Simulation summary

Q: What does HSE06 give for a (10-10) film of Hf3RhPd2Al3 (about 12 Å thick (on the ordered crystal's own axes), with Li for the outermost Pd)?
A: The density of electronic states g(E) within roughly 0.2 eV on either side of the Fermi level is 0.600 states/eV per atom.

Q: What does r²SCAN give for Al$_{3}$PdRh$_{2}$Zr$_{3}$ in P-62m?
A: The density of electronic states g(E) within roughly 0.2 eV on either side of the Fermi level is 0.442 states/eV per atom.

Q: What does r2SCAN+rVV10 give for a (100) slab of NV$_{8}$ in P4$_{2}$/mnm (4.3 Å thick film)?
A: The density of electronic states g(E) within roughly 0.2 eV on either side of the Fermi level is 1.497 states/eV per atom.

Task: estimate the r²SCAN result for a (110) slab of FeHf$_{4}$Si in P4/mcc (9.0 Å thick film).
Answer: density of electronic states g(E) within roughly 0.2 eV on either side of the Fermi level 0.918 states/eV per atom

Q: What does r2SCAN+SOC give for Ta2Pd3 in I4/mmm?
A: The density of electronic states g(E) within roughly 0.2 eV on either side of the Fermi level is 0.639 states/eV per atom.

Task: estimate the r²SCAN result for a (110) slab of In$_{4}$PdY$_{5}$ in P4/mmm (9.9 Å thick film).
Answer: density of electronic states g(E) within roughly 0.2 eV on either side of the Fermi level 0.676 states/eV per atom

Q: What does HSE06 give for a (100) surface slab of Cu$_{5}$Pd$_{7}$ (~7 Å thick ({10-10} of the parent hexagonal lattice), outermost Cu replaced by Ni)?
A: The density of electronic states g(E) within roughly 0.2 eV on either side of the Fermi level is 0.318 states/eV per atom, the spin polarisation near the Fermi level is -4.49 % and the largest atomic spin magnetic moment is 1.519 Bohr magnetons.

Task: estimate the LDA result for a (11-20) slab of 1T-palladium diselenide (9.4 Å thick film).
Answer: density of electronic states g(E) within roughly 0.2 eV on either side of the Fermi level 0.254 states/eV per atom

Q: What does HSE06 give for the (11-20) surface of AgAl7 in R-3m (7.2 Å film)?
A: The density of electronic states g(E) within roughly 0.2 eV on either side of the Fermi level is 0.326 states/eV per atom.

Q: What does PBEsol give for a (110) slab of Al$_{4}$PdY$_{5}$ in P4/mmm (7.5 Å thick film)?
A: The density of electronic states g(E) within roughly 0.2 eV on either side of the Fermi level is 1.076 states/eV per atom.

Q: What does PBEsol+SOC give for the (110) surface of Ti3Au5 in P4/mmm (4.8 Å film)?
A: The density of electronic states g(E) within roughly 0.2 eV on either side of the Fermi level is 1.035 states/eV per atom, the largest atomic spin magnetic moment is 0.796 Bohr magnetons and the largest absolute orbital contribution to an atom's magnetic moment is 0.026 Bohr magnetons.

Task: estimate the SOGGA result for the (11-20) surface of Zr2Pd3NiAl2 in P3m1 (8.4 Å film).
Answer: density of electronic states g(E) within roughly 0.2 eV on either side of the Fermi level 0.691 states/eV per atom

Q: What does r²SCAN give for a (001) slab of CaPPt in P2$_{1}$3 (9.3 Å thick film)?
A: The density of electronic states g(E) within roughly 0.2 eV on either side of the Fermi level is 0.346 states/eV per atom.

Q: What does PBEsol give for a (100) slab of CuRh$_{3}$ in I4/mmm (9.3 Å thick film)?
A: The density of electronic states g(E) within roughly 0.2 eV on either side of the Fermi level is 1.791 states/eV per atom.

Task: estimate the rVV10 result for a two-dimensional crystal of NbS$_{6}$Sn$_{2}$ in R-3 (2-layer).
Answer: density of electronic states g(E) within roughly 0.2 eV on either side of the Fermi level 0.242 states/eV per atom

Task: estimate the MS0 result for a (010) slab of Hf$_{2}$NiP in P2$_{1}$/m (3.6 Å thick film).
Answer: density of electronic states g(E) within roughly 0.2 eV on either side of the Fermi level 1.018 states/eV per atom

Q: What does PBEsol give for a (110) slab of AuHf$_{4}$Ir in P4/mmm (6.8 Å thick film)?
A: The density of electronic states g(E) within roughly 0.2 eV on either side of the Fermi level is 1.067 states/eV per atom.

Q: What does PBEsol give for V₂MoCr in Fm3̄m, No. 225?
A: The density of electronic states g(E) within roughly 0.2 eV on either side of the Fermi level is 0.796 states/eV per atom, the ⟨v$_{F}$⟩ is 5.363 10⁵ m/s, the isotropic shear modulus μ (Hill approximation) is 67.39 GPa, the Young's modulus (Voigt–Reuss–Hill average) is 184.7 GPa, the elastic stiffness c11 is 402.5 GPa and the elastic stiffness c12 is 155.8 GPa.

Q: What does PBEsol give for CLa$_{6}$N$_{2}$ in P-1?
A: The density of electronic states g(E) within roughly 0.2 eV on either side of the Fermi level is 0.861 states/eV per atom.

Task: estimate the r²SCAN result for a (110) slab of AuCa$_{3}$Pd$_{2}$ in P4/mmm (4.9 Å thick film).
Answer: density of electronic states g(E) within roughly 0.2 eV on either side of the Fermi level 0.409 states/eV per atom

Task: estimate the mBEEF result for a (001) surface slab of Sc$_{3}$Se (t ≈ 8 Å, outermost Sc atoms replaced with In).
Answer: density of electronic states g(E) within roughly 0.2 eV on either side of the Fermi level 0.685 states/eV per atom

Q: What does r²SCAN give for ScTa4Fe5 in P4/mmm?
A: The density of electronic states g(E) within roughly 0.2 eV on either side of the Fermi level is 0.606 states/eV per atom, the spin polarisation near the Fermi level is 54.28 % and the largest atomic spin magnetic moment is 1.555 Bohr magnetons.

Q: What does MS2 give for GaMg$_{2}$ in P6$_{3}$/mmc?
A: The density of electronic states g(E) within roughly 0.2 eV on either side of the Fermi level is 0.357 states/eV per atom.

Task: estimate the LDA result for a (100) slab of Ga$_{2}$InSn in P4/nmm (4.9 Å thick film) (remark: doubtful).
Answer: density of electronic states g(E) within roughly 0.2 eV on either side of the Fermi level 0.533 states/eV per atom